Formula & Symmetry & System & Functional & Remark & Result \\
\hline
PSG with a cation fraction P/(P + Si) of 1/9 (model Si$_{32}$P$_{4}$O$_{74}$) & - & reaction Si-O + HBr → Si-Br + H-O of one molecule with one Si-O bond, one 1.63 Å bond in a 126° Si–O–Si bridge, selected for low TS energy, attacked Si center bearing 4 O, leaving O shared by 2 Si, evaluated prior to the molecule's arrival & r²SCAN+rVV10 & the glass is a bond-switching model & Bader charge of the attacked Si 3.27 e; Bader charge of the leaving O -1.62 e \\
low-cristobalite SiO$_{2}$(101) carrying 4.9 single silanol (≡Si–OH) sites per nm² & - & etch step (*O)2Si(OH)2 + H2O(g) → (*O)Si(OH)3 + *OH (H2O breaking the Si-O back bond; once the site has reacted with 1 H2O), 1.63 nm² supercell & r²SCAN+rVV10 & - & Si-O distance at the transition state (a bond that the reaction forms) 1.77 Å; O-H distance at the transition state (a bond that the reaction forms) 1.29 Å; O-H distance at the transition state (a bond that the reaction breaks) 1.15 Å; Si-O distance at the transition state (a bond that the reaction breaks) 2.00 Å; lower bound on the transition state's imaginary frequency 768 cm-1 \\
gas-phase dissociative ionization e⁻ + BMe2(StBu) → BMe2 + StBu⁺ (rearranged) + 2 e⁻ & - & - & ωB97M-V//ωB97X-D3(BJ) & not checked against measurements & thermochemical threshold energy at 0 K 10.85 eV \\
Rh & Fm-3m & Al-Al pair (Al on Rh's site), 108-site supercell, 3.80 Å apart, on lattice sites 3.81 Å apart, sharing 4 host neighbours & PBEsol on rescaled r²SCAN geometries & the same calculation in r2SCAN missed its lab check on indium's pairs in Cu and Ag & binding energy (positive if they attract) -0.090 eV \\